Simulation summary

At the PET-OMat-S (machine-learned potential) level, trigonal ordered MnSe$_{0.125}$Te$_{0.875}$ [P3m1] (remark: not the ground state) shows a bulk modulus of 38 GPa.
At the MACE-MPA-0 (machine-learned potential) level, trigonal HfVW [P3m1] shows a bulk modulus of 153 GPa.
At the GGA-PBEsol level, trigonal In$_{2}$Ga$_{3}$AlN$_{6}$ [P3m1] shows a bulk modulus of 167 GPa.
According to PET-OMAD-S (machine-learned potential), rhombohedral NaBiSTe [R3m] has a bulk modulus of 31 GPa.
According to HSE, rhombohedral Ca$_{2}$Pd$_{3}$Ga [R$\bar{3}$m] has a bulk modulus of 87 GPa.
According to GGA-PBEsol, Ti4Zr3VGe4 [I-42m] has a bulk modulus of 128 GPa.
At the GGA-PBEsol level, Sc3MnPb2 [P-3m1] shows a bulk modulus of 72 GPa.
According to MACE-MPA-0 (machine-learned potential), CaCdHf2O6 [Imm2] has a bulk modulus of 169 GPa.
According to HSEsol, YPt3P [P4mm] has a bulk modulus of 198 GPa.
According to GGA-PBEsol, tetragonal ordered Hf$_{2.5}$Ti$_{0.5}$Fe$_{2}$Ni [I4/mmm] has a bulk modulus of 180 GPa.
At the GGA-PBEsol level, orthorhombic ordered AlP$_{0.2}$As$_{0.2}$Sb$_{0.6}$ [Imm2] shows a bulk modulus of 62 GPa.
At the GGA-PBEsol level, cubic AuInSn [F$\bar{4}$3m] shows a bulk modulus of 75 GPa.
At the GGA-PBEsol level, orthorhombic Mo$_{2}$Nb$_{2}$CN$_{3}$ [Pmm2] shows a bulk modulus of 359 GPa.
According to PET-MAD-S 1.6 (machine-learned potential), tetragonal Ta$_{2}$WB$_{2}$ [P4/mbm] has a bulk modulus of 224 GPa.
At the GGA-PBEsol level, cubic Hf$_{3}$P$_{4}$ [I$\bar{4}$3d] shows a bulk modulus of 148 GPa.
At the GGA-PBEsol level, monoclinic ordered Mg$_{0.5}$Zn$_{0.5}$S$_{0.25}$Te$_{0.75}$ [Cm] shows a bulk modulus of 46 GPa.
At the GGA-PBEsol level, MnFeAuC [P2/m] shows a bulk modulus of 200 GPa.
At the GGA-PBEsol level, orthorhombic ordered Mo$_{0.5}$W$_{0.5}$TiSi$_{2}$ [Pmm2] shows a bulk modulus of 179 GPa.
According to GGA-PBEsol, orthorhombic Mg$_{3}$Hf$_{2}$TiZr$_{3}$Pd$_{3}$ [Cmm2] (remark: doubtful: it relaxed to a cell whose proportions differ from the given one's by over 8%) has a bulk modulus of 95 GPa.
At the MACE-MPA-0 (machine-learned potential) level, ScPtPdIn [F-43m] shows a bulk modulus of 120 GPa.
At the PET-OMAD-S (machine-learned potential) level, cubic CaSn$_{3}$Se$_{4}$ [Pm$\bar{3}$m] shows a bulk modulus of 54 GPa.
At the r²SCAN level, α-AgAlO$_{2}$ (at 3 GPa) shows a bulk modulus of 189 GPa.
According to GGA-PBEsol, tetragonal ordered Mg$_{0.2}$Cd$_{0.8}$O [I$\bar{4}$] has a bulk modulus of 108 GPa.
At the GGA-PBEsol level, NbMoN [P4/nmm] shows a bulk modulus of 312 GPa.
According to PET-MAD-S 1.6 (machine-learned potential), tetragonal VTi$_{3}$C$_{4}$ [I4/mmm] has a bulk modulus of 246 GPa.
According to GGA-PBEsol, rhombohedral ZnSiN$_{2}$ [R$\bar{3}$m] has a bulk modulus of 252 GPa.
At the GGA-PBEsol level, Sr2Ge [Fm-3m] shows a bulk modulus of 30 GPa.
At the GGA-PBEsol level, MgCdSn2P4 [I-4] shows a bulk modulus of 63 GPa.
At the GGA-PBEsol level, orthorhombic Pb$_{3}$Se$_{4}$ [Pbam] (remark: doubtful: it relaxed to a cell whose proportions differ from the given one's by over 8%) shows a bulk modulus of 39 GPa.
At the GGA-PBEsol level, orthorhombic Na$_{3}$BaCa$_{2}$P$_{2}$Sb [Amm2] shows a bulk modulus of 38 GPa.
At the r²SCAN level, cubic Zr$_{3}$SiC [Pm$\bar{3}$m] shows a bulk modulus of 147 GPa.
At the HSE level, NiAuIn4 [P4/mmm] shows a bulk modulus of 81 GPa.